First-principles data

formula	space group	functional	result
Pt3NiGe2Si2	Pm	PBEsol	heat of formation -0.58 eV atom⁻¹
WAsO5	Pnma	PBEsol	theoretical VBM–CBM gap 0.00 eV